{"formula": "Ti2Ni3Cu intermetallic", "sg": "P-3m1", "xc": "DFT-HSE06", "D(E) averaged from about 0.2 eV below to about 0.2 eV above E_F [states/eV per atom]": 0.630}
{"formula": "Au2In", "sg": "Cmc21", "case": "(100) surface, 4.4 Å film", "xc": "DFT-PBEsol", "remark": "doubtful: the cells may differ in a second way, such as a distortion that only some of them made, so their differences needn't come from the stated change", "D(E) averaged from about 0.2 eV below to about 0.2 eV above E_F [states/eV per atom]": 0.329}
{"formula": "TiTa6Nb2 intermetallic", "sg": "P-3m1", "case": "(11-20) slab, 4.6 Å film", "xc": "HSEsol", "D(E) averaged from about 0.2 eV below to about 0.2 eV above E_F [states/eV per atom]": 1.109}
{"formula": "PdAu2Al6 intermetallic", "sg": "Immm", "case": "(100) slab, 4.2 Å film", "xc": "r2SCAN+SOC", "D(E) averaged from about 0.2 eV below to about 0.2 eV above E_F [states/eV per atom]": 0.537}